First-principles data

Q: What does a mean-field microkinetic model on rev-vdW-DF2 (worse than guessing on published processes) give for thermal ALD of ruthenium on Ru(0001) with [RuCl₂(CO)₃]2 as the precursor and N₂O as the co-reactant (doses: 10 Pa for 2 s then 100 Pa for 10 s, with 5 s purges) (remark: this model missed its lab check; the model has no sink for the precursor's carbon, so any that stays limits growth; no growth of Ru, with solid RuO2 favoured; that may be false, as this functional puts deposition too far uphill)?
A: The net Ru growth per cycle (200 °C) is 0.00 atoms/nm², the net Ru growth per cycle (300 °C) is 0.00 atoms/nm² and the net Ru growth per cycle (400 °C) is 0.00 atoms/nm².